DFT results

α-cristobalite SiO2(101) surface with 2.4 OSi(CH3)3 and 2.4 OH groups per nm², C atom (in a molecule with no bond to the surface; bonded to 2 H, C and Si) of intact adsorbed Si(nPr)(OMe)3, surface coverage 0.61 nm⁻² | r²SCAN+rVV10 (remark: one of several forms of this termination) | minimum bond distance r_min(C–H) 1.09 angstrom | longest C–H bond length 1.10 angstrom | d(C–C) 1.53 angstrom | C-Si bond distance 1.85 angstrom | vertical distance above the highest heavy atom of the adsorbate-free surface 1.6 angstrom
rearranged form of bare monoclinic HfO2(001), recoil ejection of O from the surface, kick along the outward normal to the O atom, which has 3 O-Hf bonds to the surface and lies 1.59 Å below the highest atom, 1.06 nm² cell at 0 K | PBEsol on r²SCAN geometries (remark: not checked against measurements) | E_removal (neutral O to infinite separation, unrelaxed) 10.10 eV
F_i in amorphous In2O3, site where it relaxes to a fluoride ion in the -1 charge state, d(F–In) = 2.17, 2.19, 2.59 Å, EF = EC, μ_F = ½E(F2) | DD-PBE0 (remark: a learned potential made the glass; not checked against measurements; one site in one model) | E_f (q = -1) -2.80 eV
gas-phase reaction Ru(cyclo[CHCHCHCHN])(EtCp) + Si(CH3)(OSiH3)3 → Ru(cyclo[CHCHCHCHN])(CH3) + Si(OSiH3)3(cyclo[C(CH2CH3)CHCHCHCH]), second reactant: a molecular model of a methyl; surface modeled: a low-k organosilicate | transition-state theory with Eckart tunneling on PBE0-D3(BJ)//ωB97X-D3(BJ) (remark: not checked against measurements) | log10 k_HPL at 100 °C (k in cm³/molecule/s) -60.0 | log10 k_HPL at 200 °C (k in cm³/molecule/s) -50.9 | log10 k_HPL at 300 °C (k in cm³/molecule/s) -45.0 | log10 k_HPL at 400 °C (k in cm³/molecule/s) -40.8